Calculated properties

Compound	Functional	Remark	Thermodynamic energy threshold E_thr at 0 K [eV]
the gas-phase dissociative electron attachment e⁻ + SnF4(CO) → SnF3(CO)⁻ (as loosely held pieces) + F	PBE0-D3(BJ)//ωB97X-D3(BJ)	not checked against measurements	0.48
the gas-phase dissociative electron attachment e⁻ + In(OH)2 → In(OH) + OH⁻	ωB97M-V//ωB97X-D3(BJ)	not checked against measurements	0.01